r²SCAN predicts that rhombohedral Ra2YbB6O12 (space group R-3, no. 148) has an O 2p orbital occupancy per atom of 4.2 and an O 2p-band center vs. EF (occupied states) of -7.55 eV.

r²SCAN predicts that cubic TaNb6In (space group Pm-3, no. 200) has an In 5p orbital occupancy per atom of 2.4 and an In 5p-band center vs. EF (occupied states) of -2.40 eV.

r2SCAN+rVV10 predicts that monoclinic C7H9N3O (space group P2_1/c, no. 14) has a N 2p orbital occupancy per atom of 3.9 and a band center ε_2p − E_VBM of occupied N states of -5.78 eV.

r²SCAN predicts that trigonal BaScV2O8 (space group P-3m1, no. 164) has an O 2p orbital occupancy per atom of 4.8 and an O 2p-band center vs. EF (occupied states) of -1.84 eV.